DFT results

SrPt3Au2 in P6/mmm / DFT (r2SCAN) / ρ: 15.06 g cm⁻³ / E_coh: 4.84 eV atom⁻¹ / electronic DOS g(EF): 0.513 per eV per atom